First-principles data

ScAl2N3 in Cc
functional: MACE-MPA-0 (machine-learned potential)
average volume per atom: 11.5 Å^3/atom